Computed values

formula	case	theory	remark	result
regular Si–Si bond near the Si(001)/SiO2 interface	0.2 Å into the amorphous SiO2 from interface 2, total charge 0, reaction: Si-Si + HCl → Si-Cl + H-Si	DFT-r2SCAN	one path at one site in one model; an end point may not be fully relaxed; more than one step, with one saddle converged; not checked against measurements	energy barrier from the initial state to the transition state 2.64 eV
Si DB backed by three N atoms near the interface of Si3N4 with the polar faces of Al0.25Ga0.75N	5.1 Å into the amorphous Si3N4 from interface 2, the N face, (000-1), of Al0.25Ga0.75N against Si3N4, total charge 0, reaction: Si• + HF → Si-F + H	LC-ωPBE	one path at one site in one model; the start was held apart, and is no minimum; a higher saddle may be missing; more than one step, with one saddle converged; the path dips below its start; not checked against measurements	energy barrier from the initial state to the transition state 0.43 eV
O vacancy near the interface of SiO2 on Si-strained Si0.75Ge0.25(001)	5.7 Å into the amorphous SiO2 from interface 1, total charge 0, reaction: Si-Si + H2 → Si-H + H-Si	r2SCAN+rVV10	one path at one site in one model; not checked against measurements	energy barrier from the initial state to the transition state 1.69 eV; activation energy of the reverse reaction 3.35 eV; reaction energy -1.66 eV
a C dangling bond (backed by three Si) near the interface of SiO2 on the polar faces of 4H-SiC (model 4)	0.8 Å into the 4H-SiC from interface 2, the C face, (000-1), of 4H-SiC against SiO2, total charge 0, reaction: C• + H2 → C-H + H	r2SCAN+rVV10	one path at one site in one model; the same calculation in HSE06 missed its lab check	energy barrier from the initial state to the transition state 0.41 eV; activation energy of the reverse reaction 0.31 eV; reaction energy 0.10 eV
an O vacancy near the interface of amorphous SiO2 on amorphous InGaZnO4 (model 2)	6.6 Å into the amorphous InGaZnO4 from interface 1, total charge +2, reaction: H in the O vacancy + H on a nearby anion → the vacancy + H2	DFT-r2SCAN	one path at one site in one model; the reactants have a lower arrangement; not checked against measurements	energy barrier from the initial state to the transition state 1.29 eV
oxygen vacancy near the a-Al2O3/a-In3GaZn2O8 interface	2.6 Å into the amorphous In3GaZn2O8 from interface 1, total charge 0, reaction: the O vacancy + H2 → 2 H on its cations	HISS	one path at one site in one model; the reactants have a lower arrangement; not checked against measurements	energy barrier from the initial state to the transition state 0.18 eV; reaction energy -0.99 eV
Ga DB backed by three N atoms near the interface of Si3N4 with the polar faces of GaN	0.6 Å into the GaN from interface 1, the Ga face, (0001), of GaN against Si3N4, total charge 0, reaction: Ga-H → bare Ga + H on a nearby anion	DFT-r2SCAN	one path at one site in one model; a route with other bond changes is lower; not checked against measurements	energy barrier from the initial state to the transition state 2.56 eV; activation energy of the reverse reaction 1.30 eV
oxygen vacancy near the a-Al2O3/a-InGa3Zn2O8 interface	1.7 Å into the amorphous InGa3Zn2O8 from interface 2, total charge 0, reaction: the O vacancy + H2 → 2 H on its cations	RPBE	one path at one site in one model; more than one step, with one saddle converged; not checked against measurements	energy barrier from the initial state to the transition state 1.21 eV; activation energy of the reverse reaction 1.14 eV
regular Si-O bond near the interface of HfO2/SiO2 on Si(001)	1.7 Å into the amorphous SiO2 from interface 1, the upper (001) face of Si against SiO2, total charge 0, reaction: among the atoms of Si-O + H2, a step that breaks Hf-H and H-H and forms O-H and Si-H	r2SCAN+rVV10	one path at one site in one model; a more direct path may be much lower; not checked against measurements	energy barrier from the initial state to the transition state 2.98 eV; activation energy of the reverse reaction 0.97 eV
Ga DB backed by three N atoms near the interface of SiO2 with the polar faces of Al0.25Ga0.75N	0.6 Å into the Al0.25Ga0.75N from interface 1, the metal face, (0001), of Al0.25Ga0.75N against SiO2, total charge 0, reaction: Ga• + HCl → Ga-Cl + H	HISS	one path at one site in one model; the released atom ends up bonded, not free; an end point may not be fully relaxed; may include a change elsewhere in the stack; more than one step, with one saddle converged; the path dips below its start; not checked against measurements	energy barrier from the initial state to the transition state 0.31 eV
near-interface regular oxygen atom, a-Al2O3 on a-InGaZn4O7	3.8 Å into the amorphous InGaZn4O7 from interface 2, total charge +1, reaction: among the atoms of O-H, a step that breaks Zn-O, Zn-O and O-H and forms Zn-O and O-H	HISS	one path at one site in one model; a more direct path may be much lower; not checked against measurements	energy barrier from the initial state to the transition state 1.16 eV; activation energy of the reverse reaction 0.79 eV
oxygen vacancy near the interface of silicon (001) with Si4O5N2	1.9 Å into the amorphous Si4O5N2 from interface 1, total charge +1, reaction: Si-H-Si → Si-Si + H on a nearby anion	DFT-r2SCAN	one path at one site in one model; not checked against measurements	energy barrier from the initial state to the transition state 1.87 eV; activation energy of the reverse reaction 2.33 eV; reaction energy -0.46 eV
•Ge≡O3 defect near the GeO2/Ge(001) interface	3.7 Å into the amorphous GeO2 from interface 2, total charge 0, reaction: Ge• + HCl → Ge-Cl + H	HISS	one path at one site in one model; the released atom ends up bonded, not free; an end point may not be fully relaxed; more than one step, with one saddle converged; the path dips below its start; not checked against measurements	energy barrier from the initial state to the transition state 1.42 eV
near-interfacial V_O center in the Al2O3 (amorphous)/β-Ga2O3(-201) stack	3.3 Å into the β-Ga2O3 from interface 1, total charge +1, reaction: H in the O vacancy → the vacancy + H on a nearby anion	HISS	one path at one site in one model; not checked against measurements	energy barrier from the initial state to the transition state 2.70 eV